First-principles data

| Compound | System | Functional | Remark | Quadrupole coupling C_Q of ⁶⁷Zn [MHz] |
|---|---|---|---|---|
| amorphous phase of InGaZnO4 (3 K/ps quench) | Zn atom (bonded to 4 O at 1.94 to 2.12 Å), melt-quench model no. 1, without defects | LAK on r2SCAN geometries | such values missed their lab check; a learned potential made the glass | 16.1 |